{"formula": "tetragonal MoMn2Ga(110)", "sg": "#123", "case": "4.2 Å slab", "xc": "r²SCAN", "remark": "doubtful", "net moment [μB/atom]": 1.31}
{"formula": "orthorhombic MnRu3", "sg": "#59", "xc": "PET-OMat-S (machine-learned potential)", "bulk modulus [GPa]": 232}
{"formula": "tetragonal Sc2NiAl4Ge2(101)", "sg": "#139", "case": "7.8 Å slab", "xc": "r²SCAN", "calculated band gap [eV]": 0.00}
{"formula": "tetragonal In3BiTe4", "sg": "#139", "case": "neutral vacancy on the Bi sublattice, supercell of 32 atoms", "xc": "r2SCAN+SOC", "density of states within about 0.4 eV of the Fermi level [states/eV per atom]": 0.441}
{"formula": "PbVAsO6", "sg": "P312", "case": "(11-20) surface, 7.5 Å film", "xc": "r²SCAN", "surface energy [J/m2]": 0.47}
{"formula": "tetragonal BaCa2LaNi", "sg": "#123", "case": "neutral vacancy on the Ba sublattice, supercell of 30 atoms", "xc": "r2SCAN+rVV10", "density of states within about 0.4 eV of the Fermi level [states/eV per atom]": 0.910}
{"formula": "tetragonal MgRh4Ge6", "sg": "#121", "xc": "PBEsol", "energy of formation [eV/atom]": -0.50}
{"formula": "tetragonal HfPd9Bi2", "sg": "#123", "case": "neutral Bi interstitial, 24-atom supercell, referenced to the pure elements", "xc": "r²SCAN", "remark": "doubtful: the cell, or its vacuum, may be too small for this result", "defect formation energy [eV]": 2.98}
{"formula": "trigonal KRuTeO6", "sg": "#149", "xc": "HSE06", "remark": "not the ground state", "energy of formation [eV/atom]": -1.15}
{"formula": "FeCoAl2", "case": "(110)-cut slab, ≈8-Å-thick layer", "xc": "PBEsol+DMFT", "calculated band gap [eV]": 0.00}
{"formula": "tetragonal MnNi2Cu(100)", "sg": "#139", "case": "5.4 Å slab", "xc": "HSE06", "net moment [μB/atom]": 1.49}
{"formula": "trigonal Rh2Pd(0001)", "sg": "#164", "case": "13.2 Å slab", "xc": "r²SCAN", "density of states within about 0.2 eV of the Fermi level [states/eV per atom]": 1.838}
{"formula": "Pb3S2Br2", "case": "(001)-cut slab, approximately 8 Å thick, indexed in the unit cell of the ordered structure", "xc": "MS-B86bl", "ionization energy [eV]": 5.37}
{"formula": "Y3Rh2Sn", "sg": "P4/mmm", "case": "(101) surface, 9.7 Å film", "xc": "r²SCAN", "mean distance to the nearest neighbour [Å]": 2.859, "distance between the film's outermost nuclei [Å]": 8.084, "shortest distance between two atoms [Å]": 2.696}
{"formula": "trigonal AuCu2Sn3", "sg": "#164", "case": "neutral O interstitial, 36-atom supercell, referenced to the pure elements", "xc": "SevenNet-0 (machine-learned potential)", "defect formation energy [eV]": -0.63}
{"formula": "tetragonal La2NTe", "sg": "#129", "xc": "r²SCAN", "density of states within about 0.2 eV of the Fermi level [states/eV per atom]": 0.462}